DFT results

Compound; Space group; Case; Method; Result
hexagonal NbSTe; #187; -; optB88-vdW; DOS within ~0.2 eV of EF 1.158 states/eV per atom
ReSeTe; -; free-standing 2D crystal; DFT (PBE); "DOS within ~0.2 eV of EF 0.853 states/eV per atom; average in-plane Young's modulus Y2D 3.94 N/m"
orthorhombic NiPtSi₂; #31; (100) biaxial strain, ε = -0.8%; AM05; DOS within ~0.2 eV of EF 0.277 states/eV per atom
monoclinic GePd₄Si; #12; (001) biaxial strain, ε = -3.6%; DFT (PBE); DOS within ~0.2 eV of EF 0.375 states/eV per atom